Calculated properties

NbIr, (001) film, about 10 Å thick, with V for the outermost Nb by vdW-DF => vacuum work function 4.0 eV
MgLa2Al (space group Fm-3m), (110)-oriented surface, t_film = 5.4 Å by r2SCAN+SOC => vacuum work function 2.9 eV
MoNi2Si3 (space group R3m), (11-20)-oriented surface, t_film = 3.7 Å by DFT (r2SCAN) => vacuum work function 4.7 eV
columbium (space group Fd-3m), (111)-oriented surface, t_film = 6.6 Å by DFT (PBEsol) => vacuum work function 4.5 eV; vs measured: Nb (bcc, Im-3m): work function = 4.36 eV (single crystal, (111) face)
CaMgGa2Al, (100) slab, thickness ≈ 11 Å, Ge substituted for the outermost Al by hybrid DFT (HSE06) => vacuum work function 3.8 eV
MoMnAs, (110) slab, ~8 Å thick, indexed on the ordered crystal's axes, outermost Mn replaced by Ti by DFT (r2SCAN) => vacuum work function 3.5 eV
V7Mo2 (space group C2/m), (100) surface, 13.5 Å film by DFT (r2SCAN) => vacuum work function 3.8 eV
RhPt (space group I41/amd), (110)-oriented surface, t_film = 5.4 Å by DFT (r2SCAN) => vacuum work function 5.1 eV
Y2Ni2Ga (space group Immm), (010) surface, 10.6 Å film by DFT (r2SCAN) => vacuum work function 3.7 eV
AgAuCuSn, (010) slab, thickness: approx. 9 Å, indexing: ordered cell by hybrid DFT (HSE06) => vacuum work function 4.5 eV
InAu5Sb2 (space group P21/m), (100)-oriented surface, t_film = 9.7 Å by DFT (r2SCAN) => vacuum work function 4.6 eV
Ti2WAl (space group P4/mmm), (110)-oriented surface, t_film = 11.4 Å by r2SCAN+rVV10 => vacuum work function 4.7 eV
La6GaSb2 (space group P-62m), (10-10)-oriented surface, t_film = 14.7 Å by hybrid DFT (HSE06) => vacuum work function 2.8 eV
Mg2Sc3Ni2, (110) slab, ~11 Å thick, indexed on the ordered crystal's axes, outermost Mg replaced by Cd by hybrid DFT (HSE06) (remark: doubtful) => vacuum work function 3.8 eV
AgAl6 (space group I4/mmm), (001)-oriented surface, t_film = 13.7 Å by DFT (PBEsol) => vacuum work function 4.4 eV
BaIrRh2In4 (space group R-3m), (10-10)-oriented surface, t_film = 6.5 Å by DFT (r2SCAN) => vacuum work function 3.7 eV
VW8Mo4 (space group R-3m), (10-11)-oriented surface, t_film = 7.6 Å by GAM => vacuum work function 4.1 eV
BaPtIn3 (space group I4mm), (100)-oriented surface, t_film = 7.1 Å by DFT (r2SCAN) => vacuum work function 3.6 eV
Fe4CoGa2 (space group R-3m), (0001)-oriented surface, t_film = 11.6 Å by DFT (PBEsol) => vacuum work function 4.4 eV
Y6In5Ga (space group Cmmm), (100)-oriented surface, t_film = 7.8 Å by DFT (r2SCAN) => vacuum work function 3.8 eV
chromium diphosphide, (100) slab, thickness ≈ 7 Å, W substituted for the outermost Cr by WC (remark: doubtful: the pseudopotential, basis or grid may have caused an error) => vacuum work function 4.9 eV
TiW4 (space group I4/m), (101)-oriented surface, t_film = 8.6 Å by mBEEF => vacuum work function 4.0 eV
Mn3Sn2 (space group R-3m), (10-11)-oriented surface, t_film = 4.5 Å by DFT (PBEsol) (remark: not the ground state; doubtful) => vacuum work function 4.5 eV
Ti4VPd3 (space group P4/mmm), (110) surface, 8.1 Å film by DFT (LDA) => vacuum work function 4.0 eV
Y2Au2Pb (space group P42/mnm), (100)-oriented surface, t_film = 4.0 Å by DFT (r2SCAN) (remark: doubtful) => vacuum work function 3.9 eV
Sc2As (space group P4/nmm), (001)-oriented surface, t_film = 7.4 Å by vdW-DF-cx => vacuum work function 2.7 eV
Hf5Ru4Co (space group P4/mmm), (101) surface, 12.5 Å film by HISS => vacuum work function 3.4 eV
IrRhNi2Al4, (11-20) slab, ~8 Å thick ({110} of the parent cubic lattice) by N12 => vacuum work function 4.6 eV
Y3C2 (space group R-3m), (11-20)-oriented surface, t_film = 5.4 Å by AM05 => vacuum work function 2.2 eV
CoNi, (001) slab, ~8 Å thick ({10-11} of the parent hexagonal lattice) by vdW-DF => vacuum work function 4.7 eV
Sr4ZnIn3 (space group P4/mmm), (110)-oriented surface, t_film = 5.6 Å by hybrid DFT (HSE06) => vacuum work function 2.7 eV
Mn3Rh, (111) film, about 8 Å thick, with Fe for the outermost Mn by DFT (r2SCAN) (remark: doubtful: the cells may be in different spin or electronic states, so their differences needn't come from the stated change) => vacuum work function 4.9 eV